compound  space group  functional  result
Sc3AgGa  Cmcm, orthorhombic  DFT (r2SCAN)  nearest-neighbour bond length d(Sc–Ag) 2.90 Å; nearest-neighbour bond length d(Sc–Ga) 2.91 Å
K4U3ZrSe8  R-3m, rhombohedral  r²SCAN+rVV10  nearest-neighbour bond length d(Zr–Se) 2.81 Å; nearest-neighbour bond length d(U–Se) 2.93 Å; nearest-neighbour bond length d(K–Se) 3.23 Å
MgAu2Bi  P4/mmm, tetragonal  DFT (r2SCAN)  nearest-neighbour bond length d(Mg–Au) 2.82 Å; nearest-neighbour bond length d(Au–Bi) 3.21 Å
YPuTe2  R-3m  r²SCAN+rVV10  nearest-neighbour bond length d(Y–Te) 3.08 Å; nearest-neighbour bond length d(Pu–Te) 3.14 Å
Mg2PtCu  Fm-3m, cubic  DFT (r2SCAN)  nearest-neighbour bond length d(Mg–Cu) 2.71 Å; nearest-neighbour bond length d(Mg–Pt) 2.71 Å
PbInI3  R-3  r²SCAN+rVV10  nearest-neighbour bond length d(Pb–I) 3.21 Å; nearest-neighbour bond length d(In–I) 3.37 Å
Na2CeN2  P-3m1, trigonal  r²SCAN+rVV10  nearest-neighbour bond length d(Na–N) 2.42 Å; nearest-neighbour bond length d(Ce–N) 2.45 Å
Nb5CrRu10B4  P4/m, tetragonal  DFT (r2SCAN)  nearest-neighbour bond length d(Ru–B) 2.16 Å; nearest-neighbour bond length d(Cr–Ru) 2.58 Å; nearest-neighbour bond length d(Nb–Ru) 2.62 Å; nearest-neighbour bond length d(Nb–B) 2.65 Å